DFT results

zinc-blende InP, complex of a Si-on-In substitution and a Cd-on-In substitution, Cs geometry, charge q = 0 | PBEsol at r2SCAN's lattice (remark: further local modes may be missing) | mean distance from Si to 4 P neighbours (for the defect's Si, 64-site cell, one k-point): 2.319 Å